Formula, Method, Result
"NV⁻ in 3C-SiC, 1.1% ¹³C and 4.7% ²⁹Si", VASP (PBE) and PyCCE, isotropic ¹³C hyperfine coupling constant A_iso at C1 41.5 MHz; nuclear memory count per defect centre 0.548; FID time T2* 2.29 µs; spin coherence time T2 1.39 ms
"NV⁻ center in diamond with one Si atom at a side site under (−1, −1, 0)% strain and with isotopic abundances of 2.4% ¹³C and 3.5% ²⁹Si", VASP (PBE) and PyCCE, isotropic ¹³C hyperfine coupling constant A_iso at C1 114 MHz; nuclear memory count per defect centre 0.680; FID time T2* 1.15 µs
"ClV⁺ in 3C-SiC at (+2, −2, −2)% strain, 0.8% ¹³C and 7% ²⁹Si", "Our DFT code (PBE, 216 sites) and PyCCE", isotropic ¹³C hyperfine coupling constant A_iso at C1 42.3 MHz; nuclear memory count per defect centre 0.892; FID time T2* 0.424 µs; spin coherence time T2 1.08 ms